Computed values

formula & method & Sc-O distance to the leaving ligand in the reactant [Å] & total Wiberg-Mayer bond order to the leaving ligand & relaxed force constant of the bond that breaks [N/m] & Bader charge on the leaving ligand in the reactant [e] & electronic dissociation energy to unrelaxed fragments [kJ/mol] \\
\hline
gas-phase reaction Sc(OMe)3 → Sc(OMe)2 + OMe & PBE0-D3(BJ) & 1.870 & 0.89 & 346 & -0.70 & 473 \\
gas-phase reaction ScCl3(OMe2) → ScCl3 + Me2O & PBE0-D3(BJ) & 2.130 & 0.36 & 121 & 0.08 & 158 \\
gas-phase reaction ScCp2(OtBu) → ScCp2 + OtBu & PBE0-D3(BJ) & 1.870 & 0.94 & 314 & -0.68 & 470 \\
gas-phase reaction Sc(OiPr)3 → Sc(OiPr)2 + OiPr & PBE0-D3(BJ) & 1.874 & 0.89 & 338 & -0.70 & 477 \\